Computed values

HSE06+D3(BJ) gives triclinic ordered SiSbTe2.5Se0.5 (P1) (remark: doubtful: it includes the strain energy of another functional's geometry) an E_mix (ref. SiSbTe3 and SiSbSe3, both R-3) of 3.132 meV per atom.